Calculated properties

r2SCAN+rVV10 run on Sn adatom on free-standing 1L 1H-MoSe2 with one top-face Se atom exchanged for O, adsorbed from below finished: Bader partial charge of tin = 0.26 e, atomic moment of tin by Hirshfeld analysis = 1.36 Bohr magnetons, total magnetization = 2 Bohr magnetons, minimum Sn–Se separation = 2.63 Å
r2SCAN run on beta-Ga2O3 (#12), In incorporated on the Ga sublattice adjacent to Sn incorporated on the Ga sublattice, charge +1, on the Ga site with 6 O at 1.94 to 2.07 Å, atom: Sn with 6 O at 2.01 to 2.11 Å, part of the defect finished: ground-state q_Bader(Sn) = 2.55 e
r2SCAN run on orthorhombic NiSi (#62), one added atom of tin, on a Ni site, having kicked out the Ni atom finished: partial charge on tin from Bader analysis = 0.51 e, local magnetic moment on Sn = 0 Bohr magnetons, trace of the relaxation volume tensor = 28.5 Å3, nearest Sn–Ni separation = 2.45 Å, nearest Sn–Si separation = 2.54 Å
r2SCAN run on interstitial Sn in PSG, P/Si = 0.125, charge state +2, averaged over the lowest-energy site in each cell (remark: the glass is a bond-switching model) finished: Bader partial charge of tin = 1.55 e, total magnetization = 0.0 Bohr magnetons
r2SCAN run on trigonal Ta2C (#164), Sn incorporated on the C sublattice finished: partial charge on tin from Bader analysis = -0.73 e, local magnetic moment on Sn = 0 Bohr magnetons, trace of the relaxation volume tensor = 21.0 Å3, nearest Sn–Ta separation = 2.50 Å, nearest Sn–C separation = 3.14 Å
r2SCAN on r2SCAN+rVV10 geometries run on (OH + H)/Si(100)-(2×1) (one pair per dimer, all OH on one side of the row), Sn atom (in C6H18N3Sn; bonded to 3 N, and to O of the surface) of the adsorbed product of the step O-H* + Sn(NMe2)4 → O-Sn(NMe2)3* + HNMe2, adsorbate coverage of 0.85 per nm² (remark: the surface is metastable, as it has a lower form; the product may have lower forms) finished: Bader atomic charge q(Sn) in the electronic ground state = 2.18 e
r2SCAN run on α-SnO (#129), In incorporated on the Sn sublattice adjacent to an O vacancy, q = -1 (remark: the vacancy's electrons may be shared out unevenly) finished: mean Bader charge on 2 Sn atoms at 3.9 Å from the defect centre = 1.31 e, mean Bader charge on 2 O atoms at 4.0 Å from the defect centre = -1.32 e, mean Bader charge on 2 Sn atoms at 4.6 Å from the defect centre = 1.30 e